Q: What does DD-RSH-CAM give for interstitial H in NaZnP (P4/nmm)?
A: The (1+/1-) CTL above the VBM is 1.13 eV and the (1+/1-) CTL below the CBM is 1.02 eV.